Sn on Si's site next to interstitial N in diamond cubic Si (space group Fd-3m) (charge 0, spin 1/2, about Cs symmetry, nucleus: Si with 4 Si at 2.29 to 2.36 Å, 2.29 Å from the atom with the most spin, mean of 2 alike) was studied in PBEsol on HSE06 geometries (remark: sensitive to the k-mesh), where its net spin on the atom (in its Voronoi cell) equals 0.025 electrons.
Cu on Si's site in 4H-SiC (space group P63mc) (4H polytype, charge 0, spin 3/2, on the hexagonal site of Si, about C3v symmetry, nucleus: C with 3 Si at 1.86 to 1.87 Å and 1 Cu at 2.01 Å, 2.01 Å from the atom with the most spin, mean of 3 alike) was studied in r2SCAN on HSE06 geometries, where its net spin on the atom (in its Voronoi cell) equals 0.386 electrons.